DFT results

Task: estimate the r2SCAN result for orthorhombic ordered In$_{0.25}$Ga$_{0.75}$N (space group Pmn2$_1$).
Answer: formation enthalpy -0.48 eV per atom

Task: estimate the r2SCAN result for cubic Sc-Co-Ag compound Sc$_3$Co$_4$Ag (space group Im-3m).
Answer: maximum magnetic moment on an individual atom 1.43 Bohr magnetons, μ$_{0M}$ 0.00 T, abs(P(E$_F$)) 0.00 % and ferromagnetic stabilization energy relative to the lowest competing magnetic order -4 meV per magnetic atom

Q: What does r2SCAN give for monoclinic Fe-Co-Ga compound FeCo$_4$Ga (space group C2/m)?
A: The cell volume per atom is 11.5 A^3/atom.

Q: What does r2SCAN give for tetragonal lanthanum niobium tungsten oxide (La$_4$Nb$_4$W$_5$O$_{27}$) (space group P4/mmm)?
A: The D$_{calc}$ is 6.92 g/cm3, the energy above the lowest-energy combination of other phases is 65 meV per atom, the cohesive energy per atom is 6.81 eV per atom and the density of states at the Fermi level is 0.18 per eV per atom.

Q: What does r2SCAN give for orthorhombic manganese nickel aluminum boride (Mn$_2$NiAl$_2$B$_2$) (space group Cmmm)?
A: The calculated E$_{gap}$ is 0.00 eV.

Q: What does HSE06 give for rhombohedral Ba$_2$MgB$_3$C$_3$O$_9$N$_3$ (space group R3)?
A: The optical permittivity ε$_{opt}$ is 2.95, the frequency of the lowest-lying optic mode at the zone centre is 84 cm-1 and the highest zone-centre vibrational frequency including the LO shift is 1608 cm-1.

Task: estimate the r²SCAN+rVV10 result for the (011) facet of orthorhombic Rb$_4$Pd$_2$PoSe$_2$S (space group Pmm2) (remark: may be polar).
Answer: γ$_{surf}$ 0.48 J m⁻²

Q: What does r2SCAN give for the (041) facet of orthorhombic LaO(O$_2$) (space group Cmcm)?
A: The γ$_{surf}$ is 0.73 J m⁻².